LAK on r²SCAN geometries run on InGaZnO4 (amorphous, low density, 5.53 g/cm³), O vacancy holding one H (charge 0; as H on metal; the missing O was bonded to 2 In and 1 Zn; nearest metals Zn at 1.9 Å, In at 2.2 Å, In at 2.2 Å, In at 3.2 Å and Zn at 3.2 Å) (remark: not checked against measurements; a learned potential made the glass; it may ionize in a larger cell; this form is never the stable one in HSE06) finished: standard deviation of the whole ESR pattern from In, Ga and H hyperfine splittings = 934.0 mT, standard deviation of the whole ESR pattern from In, Ga and H hyperfine splittings (without the nucleus that adds most) = 18.0 mT, participation ratio of the spin (as a share of a cell of about 170 atoms) = 0.022